DFT results

Calculations on the reaction PhPO3H2 → C6H6O3P* + H* (by O-H scission; PhPO3H2 = phenylphosphonic acid) on clean ruthenium (0001) surface (1.01 nm² cell) with rev-vdW-DF2//r2SCAN+rVV10 (remark: not checked against measurements) yield an energy change of reaction from isolated reactants to adsorbed products of -4.38 eV.
Calculations on the reaction [C6H4N3]* + Ru(tmm)(CO)3 → [C6H4N3]Ru(tmm)(CO)2* + CO (Ru(tmm)(CO)3 = tricarbonyl(trimethylenemethane)ruthenium) at a full inhibitor layer of benzotriazole (bound by benzotriazole + OH* → C6H4N3* + H2O; 2.1 per nm²) on amorphous SiO2 with 4.1 OH per nm² (1.45 nm² cell) with HSE06-D3(BJ)//r2SCAN+rVV10 (remark: not checked against measurements; one patch of a glass that a learned potential made; the separated products may be too high; the slab has a lower form) yield a net reaction energy with reactants and products at infinite separation of 0.38 eV.
Calculations on the etch step *MoI2 + *I → MoI3(g) (the Mo is an adatom, and takes I from the terrace) on Mo(110) bearing 3.6 terrace I per nm² (1.12 nm² cell) with rev-vdW-DF2//r2SCAN+rVV10 (remark: not checked against measurements; another form of the site takes a further ligand with no barrier; the open-shell product is less sure) yield an energy of reaction with the products at infinite separation of 6.73 eV.